The etch step *RuO3 + *Cl → RuO3Cl(g) (the Ru is an adatom, and takes Cl from the terrace) on Ru(0001) with a terrace Cl density of 6.0 per nm² (in-plane supercell area: 1.01 nm2) was studied in r2SCAN+rVV10 (remark: the saddle may be that of another motion), where its Bader charge of the reacting Cl atom at the transition state equals -0.48 e.

Within r2SCAN+rVV10, the etch step *NbO + *Cl → NbOCl(g) (the Nb is an adatom, and takes Cl from the terrace) on Nb(110) with 3.3 Cl per nm² on its terrace (1.23 nm² cell) is found to have a Bader charge of the reacting Cl atom at the transition state of -0.74 e.

Within r2SCAN+rVV10, the etch step *MoCl3 + *Cl → MoCl4(g) (the Mo is an adatom, and takes Cl from the terrace) on Mo(110) with 3.6 Cl per nm² on its terrace (1.12 nm² cell) is found to have a Bader charge of the reacting Cl atom at the transition state of -0.63 e.

The reaction Cl* + H* → HCl (ligand's removal by adsorbed hydrogen; following HCl → Cl* + H*) on bare Ir(111) surface (1.02 nm² simulation cell) was studied in r2SCAN+rVV10, where its Bader charge of the reacting Cl atom at the transition state equals -0.30 e and its Bader charge of the reacting H atom at the transition state equals 0.31 e.